When BiLiRb$_2$ (Cmcm) is calculated with MACE-MPA-0 (machine-learned potential), the bulk elastic modulus is 12 GPa. When CdHgS$_4$Zn$_2$ (P3m1) is calculated with PET-OMAD-S+D3(BJ) (machine-learned potential), the bulk elastic modulus is 70 GPa. We ran DFT-PBEsol on Au$_3$Se$_4$V (P$\bar{4}$3m) and found that its bulk elastic modulus is 36 GPa. We ran PET-OMat-S (machine-learned potential) on K$_2$Na$_2$SeTe (P4mm) and found that its bulk elastic modulus is 18 GPa. When SrCaO2 (P4/nmm) (2 + 2 superlattice) is calculated with DFT-PBEsol, the bulk elastic modulus is 104 GPa. We ran DFT-PBEsol on HfMoNiZr (P4mm) and found that its bulk elastic modulus is 159 GPa. When SrLaFe (Cmcm) is calculated with DFT-PBEsol, the bulk elastic modulus is 21 GPa. We ran hybrid DFT (HSE06) on AuV$_2$ (C2/m) and found that its bulk elastic modulus is 181 GPa. When Cd$_3$PbS$_4$ (Cm) is calculated with DFT-PBEsol, the bulk elastic modulus is 38 GPa. We ran DFT-PBEsol on Al$_3$AsP$_2$ (I$\bar{4}$m2) and found that its bulk elastic modulus is 82 GPa. When AsO$_6$PbV (P312) is calculated with PET-OMat-S (machine-learned potential), the bulk elastic modulus is 107 GPa. We ran hybrid DFT (HSE06) on NbW5 (P-3m1) and found that its bulk elastic modulus is 305 GPa. When RbKLi2Te2 (P4mm) is calculated with DFT-PBEsol, the bulk elastic modulus is 20 GPa. We ran PET-OMat-S (machine-learned potential) on Lu$_2$Ni$_2$Te (P$\bar{6}$m2) and found that its bulk elastic modulus is 85 GPa. When Al$_3$Ti$_2$ (Fdd2) is calculated with DFT-PBEsol, the bulk elastic modulus is 115 GPa. We ran DFT-PBEsol on Rh$_9$Sb$_2$Ti (P$\bar{3}$m1) and found that its bulk elastic modulus is 242 GPa. We ran DFT-PBEsol on Zr3ScFe2Pd2 (I4mm) and found that its bulk elastic modulus is 144 GPa. We ran DFT-PBEsol on Sc3Tl2InTe6 (C2/m) and found that its bulk elastic modulus is 38 GPa. When NbP$_2$ (C2/m) is calculated with DFT (r2SCAN), the bulk elastic modulus is 161 GPa. We ran DFT-PBEsol on Ge$_4$MoNbTi$_6$ (C2/m) and found that its bulk elastic modulus is 154 GPa. We ran SevenNet-l3i5 (machine-learned potential) on ordered TaGe$_{0.25}$Si$_{1.75}$ (Pmm2) and found that its bulk elastic modulus is 233 GPa. When Mn$_3$S$_2$Te$_2$Zn (R3m) is calculated with PET-OMat-S (machine-learned potential) (remark: not the ground state), the bulk elastic modulus is 40 GPa. We ran HSE06+D3(BJ) on MoReS$_3$Te (P3m1) and found that its bulk elastic modulus is 76 GPa. When IrPt$_3$Rh$_4$ (R$\bar{3}$m) is calculated with DFT-PBEsol, the bulk elastic modulus is 305 GPa.